Simulation summary

SiI3OC(CH3)(CHC(CH3)(O)) adsorbed on Si-terminated MnP-type RhSi(011) (axes b < a < c) / RPBE//rev-vdW-DF2 (remark: the same calculation in rev-vdW-DF2 missed its lab check; a lower, chelated state may have been missed) / adsorption energy, with more negative values meaning stronger binding -0.38 eV / formation energy w.r.t. CH₄(g), H₂O(g), SiH₄(g), HI(g) and H₂(g) 4.06 eV
MoO₂Cl₂ on θ = 0.5 ML O (threefold hollows, 2×1) on W(110), coverage 0.88 × 10¹⁴ cm⁻², molecular state / r²SCAN+rVV10 (remark: not checked against measurements; partly dissociated, with a bond stretched by over 18%; at best metastable, as a reacted form is lower in r2SCAN+rVV10) / E_ad (negative values indicate attraction to the surface) -2.41 eV
CH₃NH₂* on Si-terminated PtSi(011) (setting with b < a < c) / r²SCAN+rVV10//rev-vdW-DF2 (remark: the same calculation in rev-vdW-DF2 missed its lab check) / adsorption energy, with more negative values meaning stronger binding -1.76 eV / E_f [CH₄(g)/NH₃(g)/H₂(g) reference] -0.61 eV
NH₃ on the (101) surface of α-cristobalite SiO₂ carrying 4.9 Cl atoms per nm², coverage 0.61 × 10¹⁴ cm⁻², molecular state / CCSD(T)-corrected RPA+rSE//r²SCAN+rVV10 (remark: not checked against measurements) / E_ad (negative values indicate attraction to the surface) -0.25 eV
acetylacetone (enol) adsorbed on bare hexagonal La2O3(0001), coverage 0.83 × 10¹⁴ cm⁻², molecular state / ωB97M-V//r²SCAN+rVV10 (remark: at best metastable, as a reacted form is lower in r2SCAN+rVV10) / E_ad (negative values indicate attraction to the surface) -1.65 eV
NbF₅ adsorbed on hydroxylated α-Al₂O₃(0001) with 15.3 × 10¹⁴ bridging OH per cm², coverage 0.73 × 10¹⁴ cm⁻², molecular state / ωB97M-V//r²SCAN+rVV10 (remark: not checked against measurements; counts from the monomer, though the vapour can be largely dimers; a bond of the surface opens) / E_ad (negative values indicate attraction to the surface) -1.82 eV
CF₄ on OH-terminated 4H-SiC(0001), all top-layer Si dangling bonds capped by OH, coverage 1.02 × 10¹⁴ cm⁻², molecular state / rev-vdW-DF2//r²SCAN+rVV10 (remark: not checked against measurements; an idealized termination) / E_ad (negative values indicate attraction to the surface) -0.16 eV
HfCp2Me2 adsorbed on Si(100)-(2×1), with one OH and one H on each dimer, and every OH on the same side of the row, coverage 0.85 × 10¹⁴ cm⁻², molecular state / RPBE-D3//r²SCAN+rVV10 (remark: not checked against measurements) / E_ad (negative values indicate attraction to the surface) -0.73 eV
Cl atom adsorbed on an otherwise clean β-Ga₂O₃(010) slab, coverage of 0.73 nm⁻² / rev-vdW-DF2//r²SCAN+rVV10 (remark: not checked against measurements; the gap nearly closes, so it's sensitive to the cell and method; the surface is metastable, as it has a lower form) / E_ad (negative values indicate attraction to the surface) -2.73 eV / E(adsorbate/surface) − E(surface) − ½E(Cl₂) -1.31 eV
AlMe2(OiPr) adsorbed on bare AlN(10-10), coverage 0.59 × 10¹⁴ cm⁻², molecular state / ωB97M-V//r²SCAN+rVV10 (remark: not checked against measurements; counts from the monomer, though the vapour can be largely dimers; at best metastable, as a reacted form is lower in r2SCAN+rVV10) / E_ad (negative values indicate attraction to the surface) -4.20 eV
MeCHO adsorbed on TiN(111), with a full layer of O in the places of the next N, and H on one O in three, coverage 1.08 × 10¹⁴ cm⁻², molecular state / rev-vdW-DF2 (remark: not checked against measurements; an idealized termination) / E_ad (negative values indicate attraction to the surface) -0.57 eV
atomic F adsorbed on Si/Ti-terminated Ti5Si3(0001) / r²SCAN+rVV10//rev-vdW-DF2 (remark: the same calculation in rev-vdW-DF2 missed its lab check; run without spin, with rev-vdW-DF2's change with spin added; the program warned about an electronic state) / adsorption energy, with more negative values meaning stronger binding -6.45 eV / formation energy ΔE_f with respect to gaseous HF and H₂ -2.78 eV
fluorine adatom on oxygen-precovered ruthenium (0001) (11.8 × 10¹⁴ O atoms/cm²), A = 1.02 nm² / optB88-vdW//rev-vdW-DF2 (remark: the same calculation in rev-vdW-DF2 missed its lab check on clean surfaces) / adsorption energy, with more negative values meaning stronger binding -3.47 eV / change in adsorption energy relative to the clean surface (positive = weaker binding) 0.78 eV
H₂ on an isolated monolayer of MoS₂, coverage 0.72 × 10¹⁴ cm⁻², molecular state / HSE06-D3//r²SCAN+rVV10 (remark: not checked against measurements) / E_ad (negative values indicate attraction to the surface) -0.06 eV
SiCl₃I on δ-Ni₂Si(100), Ni-terminated, in the b < a < c axis setting / RPBE//rev-vdW-DF2 (remark: the same calculation in rev-vdW-DF2 missed its lab check) / adsorption energy, with more negative values meaning stronger binding -0.21 eV / formation energy w.r.t. HCl(g) + SiH₄(g) + HI(g) + H₂(g) -2.82 eV
CH₃F* on Ir(211) / optB88-vdW//rev-vdW-DF2 (remark: the same calculation in rev-vdW-DF2 missed its lab check) / adsorption energy, with more negative values meaning stronger binding -0.39 eV / E_f [CH₄(g)/HF(g)/H₂(g) reference] 0.69 eV
H₂O₂ adsorbed on chlorinated rutile TiO₂(110) with 2.6 terminal and 2.6 bridging Cl per nm², coverage 0.87 × 10¹⁴ cm⁻², molecular state / HSE06-D3//r²SCAN+rVV10 (remark: not checked against measurements; depends on the slab's thickness; at best metastable, as a reacted form is lower in r2SCAN+rVV10) / E_ad (negative values indicate attraction to the surface) -1.15 eV
Co(CO)₃(NO)/CoSi(100) adsorption system (Co/Si-terminated, 20.5 Co/nm² preadsorbed), A = 1.17 nm² / r²SCAN+rVV10//rev-vdW-DF2 (remark: the same calculation in rev-vdW-DF2 missed its lab check on clean surfaces; the energy of spin polarization is rev-vdW-DF2's; an adsorbed state may be short-lived; it may split as it lands; the slab's lower magnetic state isn't used) / adsorption energy, with more negative values meaning stronger binding -4.77 eV
atomic H adsorbed on bare Si0.5Ge0.5(100), with buckled dimers (p(2×2)), coverage of 0.82 nm⁻² / RPBE-D3//r²SCAN+rVV10 (remark: the same calculation in r2SCAN+rVV10 missed its lab check; one random arrangement of the alloy) / E_ad (negative values indicate attraction to the surface) -2.75 eV / E(adsorbate/surface) − E(surface) − ½E(H₂) -0.47 eV
SiHCl₃* on Si-terminated C54-TiSi₂(111) precovered with 8.8 Si*/nm², A = 1.36 nm² / rev-vdW-DF2 (remark: this method missed its lab check on clean surfaces) / adsorption energy, with more negative values meaning stronger binding -0.38 eV
RuCpEt(CO)2 adsorbed on bare monoclinic WO3(001), coverage 0.92 per nm², intact / ωB97M-V//r²SCAN+rVV10 (remark: not checked against measurements) / E_ad (negative values indicate attraction to the surface) -1.01 eV
GeH4 adsorbed on bare rutile SnO2(110), coverage 0.78 per nm², intact / r²SCAN+rVV10 (remark: not checked against measurements; depends on the slab's thickness; at best metastable, as a reacted form is lower in r2SCAN+rVV10) / E_ad (negative values indicate attraction to the surface) -0.66 eV
ethanethiol adsorbed on clean Cu₂O(111), coverage 0.81 × 10¹⁴ cm⁻², molecular state / rev-vdW-DF2//r²SCAN+rVV10 (remark: not checked against measurements; distant slab atoms move, so it may depend on the cell's size; the surface is metastable, as it has a lower form) / E_ad (negative values indicate attraction to the surface) -1.51 eV
adsorbed HF on a hydroxylated monoclinic ZrO₂(-111) slab with 2.3 terminal OH, 2.3 bridging OH and 2.3 H₂O per square nanometre, coverage 0.75 × 10¹⁴ cm⁻², molecular state / rev-vdW-DF2//r²SCAN+rVV10 (remark: not checked against measurements; at best metastable, as a reacted form is lower in r2SCAN+rVV10) / E_ad (negative values indicate attraction to the surface) -0.78 eV
SiH2Cl2 adsorbed on a free monolayer of WSe2, coverage 0.66 per nm², intact / HSE06-D3//r²SCAN+rVV10 (remark: not checked against measurements) / E_ad (negative values indicate attraction to the surface) -0.57 eV
MoOCl₄ on B-precovered Mo(110) (23.2 B/nm²), A = 1.12 nm² / r²SCAN+rVV10//rev-vdW-DF2 (remark: the same calculation in rev-vdW-DF2 missed its lab check on clean surfaces; an adsorbed state may be short-lived) / adsorption energy, with more negative values meaning stronger binding -2.38 eV
tBuNHNH2 adsorbed on bare Cu(111), coverage 1.14 per nm², intact / rev-vdW-DF2 (remark: the same calculation in r2SCAN+rVV10 missed its lab check) / E_ad (negative values indicate attraction to the surface) -1.11 eV
Si₂Cl₆ on the unpassivated (111) face of bixbyite-phase Y₂O₃, coverage 0.52 × 10¹⁴ cm⁻², molecular state / r²SCAN+rVV10 (remark: not checked against measurements; at best metastable, as a reacted form is lower in r2SCAN+rVV10) / E_ad (negative values indicate attraction to the surface) -2.45 eV
RuCp2 adsorbed on bare In0.5Ga0.5As(110), coverage 0.69 × 10¹⁴ cm⁻², molecular state / r²SCAN+rVV10 (remark: this method missed its lab check; the alloy is an ordered stand-in) / E_ad (negative values indicate attraction to the surface) -0.79 eV
AlMe2Cl adsorbed on GaN(0001), with OH on three in four of the top Ga atoms and H2O on the rest, coverage 0.95 per nm², intact / RPA@PBEsol//r²SCAN+rVV10 (remark: not checked against measurements; the slab has an unscreened polarization field; counts from the monomer, though the vapour can be largely dimers; the surface is metastable, as it has a lower form) / E_ad (negative values indicate attraction to the surface) -1.43 eV
Si(nPr)Cl3 adsorbed on β-Si3N4(0001) with 6.0 F and 6.0 NH per nm², coverage 0.67 × 10¹⁴ cm⁻², molecular state / rev-vdW-DF2//r²SCAN+rVV10 (remark: not checked against measurements) / E_ad (negative values indicate attraction to the surface) -0.45 eV
surface-bound C₂H₆ on silicon-terminated NbSi₂(10-12) / rev-vdW-DF2 (remark: this method missed its lab check) / adsorption energy, with more negative values meaning stronger binding -0.23 eV / formation energy ΔE_f with respect to gaseous CH₄ and H₂ 0.48 eV